| Compound | Symmetry | Case | Functional | Remark | Surface energy σ [J/m²] |
|---|---|---|---|---|---|
| TiRu2Pt2Al3 | P4mm | (110) surface, 4.4 Å film | DFT-PBEsol | - | 2.02 |
| SrAuP | I-4m2 | (100) surface, 6.4 Å film | hybrid DFT (HSE06) | doubtful: it includes the strain energy of another functional's geometry | 0.96 |
| ordered In₀.₂Ga₀.₄Al₀.₄P | Cm | (010) facet, t_film = 5.9 Å | r²SCAN+SOC | doubtful: it includes the strain energy of another functional's geometry | 0.96 |
| CaBe₂N₂ | I4/mcm | (100) facet, t_film = 11.1 Å | DFT (LDA) | doubtful: it includes the strain energy of another functional's geometry | 2.70 |
| BaTiO₃ | C2/c | (001) facet, t_film = 11.9 Å | DFT (r2SCAN) | - | 0.61 |
| AuAg₂SiSe₄ | I4̄2m | (100) facet, t_film = 5.8 Å | DFT-PBEsol | - | 0.35 |
| InGaPSb | Pmm2 | (100) surface, 18.9 Å film | PET-OMAD-S (machine-learned potential) | - | 0.40 |
| SrAuAg | P6̄m2 | (112̄0) facet, t_film = 7.1 Å | DFT-PBEsol | - | 0.85 |
| MoRhP | Pnma | (010) facet, t_film = 5.8 Å | HISS | doubtful: it includes the strain energy of another functional's geometry | 2.72 |
| LaSnSe | P4/nmm | (100) facet, t_film = 8.4 Å | DFT-PBEsol | - | 0.93 |
| Pb₃SeTe₂ | Immm | (001) facet, t_film = 13.4 Å | DFT-PBEsol | - | 0.37 |
| V3WRu2 | Cmmm | (010) surface, 12.7 Å film | HSEsol | doubtful: it includes the strain energy of another functional's geometry | 3.39 |
| ScNiAl2 | Cmcm | (001) surface, 6.6 Å film | DFT (r2SCAN) | - | 2.08 |
| Co₂Cu₂Al | R3̄m | (101̄1) facet, t_film = 8.8 Å | EAM (force field) | - | 1.69 |
| MgZn5O6 | C2/m | (100) surface, 19.1 Å film | DFT (LDA) | doubtful: it includes the strain energy of another functional's geometry | 1.00 |
| TaPd₆Cu₅ | Cmmm | (010) facet, t_film = 11.8 Å | r²SCAN+SOC | doubtful: it includes the strain energy of another functional's geometry | 1.61 |
| SrAg3Ga2 | C2/m | (100) surface, 14.8 Å film | HSEsol | doubtful: it includes the strain energy of another functional's geometry | 0.80 |
| BaAgCuSb₂ | P4/nmm | (100) facet, t_film = 7.1 Å | r²SCAN+D3(BJ) | - | 0.82 |
| Ga₂AlN₂P | Imm2 | (100) facet, t_film = 6.8 Å | PBEsol+D3(BJ) | doubtful: it includes the strain energy of another functional's geometry | 1.63 |
| CoNi | P6̄m2 | (112̄0) facet, t_film = 7.3 Å | BEEF-vdW | doubtful: it includes the strain energy of another functional's geometry | 2.48 |
| RuRhPt₂Al₄ | P4mm | (110) facet, t_film = 4.3 Å | PET-MAD-S 1.6 (machine-learned potential) | - | 1.78 |
| CaO2 | Pna21 | (100) surface, 14.0 Å film | MACE-MPA-0 (machine-learned potential) | - | 1.30 |
| ilmenite-type MgGeO₃ | - | (101̄1) facet, t_film = 12.3 Å | SCAN | doubtful: it includes the strain energy of another functional's geometry | 1.90 |
| TiTa₂Nb₆ | C2/m | (001) facet, t_film = 15.1 Å | hybrid DFT (HSE06) | doubtful: it includes the strain energy of another functional's geometry | 2.72 |